Calculated properties

formula	symmetry	system	method	remark	result	observed
GST-124 (10-11) surface	R-3m, #166	11.0 Å film	DFT (PBEsol)	-	surface energy 0.37 J/m²	-
1T-titanium(IV) selenide	-	two-dimensional crystal, 2 layers	rev-vdW-DF2	-	average distance from each atom to its closest neighbor 2.553 Å; thickness between the outermost atoms 9.184 Å; average spacing between neighboring layers 6.078 Å	-
barium disulfide (010) surface	C2/c, #15	7.2 Å film	HSE06@PBE	-	valence band maximum below the vacuum level 4.23 eV	-
1T-PtSe2	P-3m1	-	DFT-LDA	-	average DOS within approximately ±0.2 eV of the Fermi level 0.261 states/eV per atom	-
GeSi5N8	F-43m, #216	Ge_Si^{×} center (6-fold site), 28-atom cell	DFT (PBEsol)	-	mean radial shift ⟨Δr⟩ of the defect's first neighbours (negative if inward) 0.064 Å; maximum host-atom displacement 0.075 Å	-
α-elemental bismuth (11-20) surface	-	9.2 Å film	DFT (PBE)	-	workfunction 4.07 eV	Bi (R-3m): work function = 4.4 eV (average over several experimental determinations)
Li2Sr2CTe (100) surface	Pmn21, #31	4.1 Å film	PBE+D3(BJ)	-	EA 0.84 eV	-
AuAg9In2	P4/mmm, #123	Cd_In center, 1 in 4	AM05	doubtful: it includes the strain energy of another functional's geometry	ΔE_sub -0.14 eV	-
elemental silicon-I (110) surface	-	3.8 Å film, hydrogen-capped	DFT-LDA	-	valence band maximum below the vacuum level 5.22 eV	-
Ga2TeSe	R3m, #160	two-dimensional crystal, 4 layers	PBE+D3(BJ)	doubtful	valence band maximum below the vacuum level 4.27 eV	-
Na4ZrSnSe6	P1, #1	-	DFT (PBE)	doubtful: it includes the strain energy of another functional's geometry	Na2SnSe3–Na2ZrSe3 mixing energy (P-1 endmembers as reference) 8.297 meV/atom	-
CdMgZn2O4	Pm, #6	-	DFT (PBEsol)	-	calculated electronic band gap 0.73 eV	-
Sn3STe2	P-3m1	As substituting for Te, 1 in 8	r2SCAN meta-GGA	-	calculated E_LUMO − E_HOMO 0.000 eV	-
InAlSb2	R3m, #160	As_Sb center (next to 3 Al and 1 In), 1 in 14	DFT (PBE)	-	unit-cell parameter a 4.517 Å; lattice constant c 22.15 Å; average nearest-neighbor distance at the 4-coordinate dopant site 2.615 Å; per-atom volume change ΔV/V_0 -1.630 %	-
PdNiGeSi	Pmn21	As substituting for Si, 1 in 8	DFT (PBEsol)	doubtful: it includes the strain energy of another functional's geometry	ΔE_sub 0.75 eV	-
ZrCu2Cd (110) surface	Fm-3m, #225	6.8 Å film	DFT (PBE)	-	average distance from each atom to its closest neighbor 2.734 Å; film thickness (nucleus to nucleus) 4.528 Å; smallest interatomic separation 2.683 Å	-